First-principles data

| Formula | Case | Functional | Remark | Core-level O 1s binding-energy shift (relative to its element's mean in the defect-free film) [eV] |
|---|---|---|---|---|
| low-density a-InGaZnO4 (ρ = 5.24 g/cm³) | O atom (of a hydroxyl; neighbours Ga at 1.96 Å (which has 5 O), Zn at 1.98 Å (4 O); H at 0.968 Å; 0.97 Å from the defect) at interstitial H (charge -1; as a hydroxyl; nearest metals Ga at 2.4 Å, Zn at 2.5 Å, Ga at 3.1 Å, Ga at 3.6 Å and Zn at 3.6 Å) | LAK ΔSCF on r2SCAN geometries | a learned potential made the glass; it may ionize in a larger cell; metals trap two of the electrons, and in HSE06 such forms are almost never as stable as charge +1; includes a lasting rearrangement of the glass; without the cell's charged background, about 0.2 eV higher per unit of positive charge | 1.20 |